FeSeS (Pmn2_1), [010], [001] shear strain component = +0.75% by RS-DDH -> theoretical lowest direct bandgap 1.678 eV
ZnCs4P2 (R-3m), (0001) in-plane biaxial strain of +1.6%, no out-of-plane cell relaxation by HISS+SOC -> theoretical lowest direct bandgap 1.864 eV
MgSn2Pb2Te5 (R3m) by r²SCANh -> theoretical lowest direct bandgap 0.971 eV
Zr2S4Br3Cl (P1) by r²SCAN+D3(BJ) -> theoretical lowest direct bandgap 1.746 eV